First-principles data

According to PBEsol, HfTiV2O8 (Cm) (biaxial ε∥ = -1.2%, (010) plane) has a total magnetic moment per atom of 0.17 Bohr magnetons per atom.
At the r2SCAN level, Ta3VO10 (Amm2) (biaxial ε∥ = -0.8%, (001) plane) shows a volume per atom of 16.1 A^3/atom.